Computed values

1. As<sub>2</sub>KMg<sub>3</sub>PZn [Pmm2]: r²SCAN (remark: doubtful) directional harmonic mean hole mass ⟨1/m<sub>h</sub>*⟩⁻¹ 0.640 mₑ
2. Y2InAlN4 [P3m1]: MGGAC directional harmonic mean hole mass ⟨1/m<sub>h</sub>*⟩⁻¹ 0.529 mₑ